Calculated properties

compound & case & theory & remark & result \\
\hline
a-InGaZnO$_4$ cooled at a rate of 3 × 10¹² K/s & O atom (bonded to 2 In, 1 Ga and 1 Zn; 3.52 Å from the defect) at interstitial H (charge -1; as H on metal; nearest metals In at 1.9 Å, In at 2.0 Å, Ga at 2.7 Å, Ga at 2.8 Å and Zn at 3.0 Å) & HSE06 on r2SCAN geometries & such values missed their lab check; a learned potential made the glass; usually not the lowest form at this charge & oxygen-17 quadrupolar coupling C_Q -1.89 MHz \\
(101) surface of α-cristobalite SiO$_2$ with a single-silanol density of 4.9 nm⁻² & N atom (in C10H24N3W; bonded to C and W; one of 2 alike) of the adsorbed product of the step O-H* + W(NtBu)2(NMe2)2 → O-W(NtBu)2(NMe2)* + HNMe2, coverage 0.61 × 10¹⁴ cm⁻² & r2SCAN+rVV10 & the product may have lower forms & N–C bond length 1.44 Å; N–W bond length 1.75 Å; Δz above the uppermost heavy atom of the adsorbate-free surface 2.2 Å \\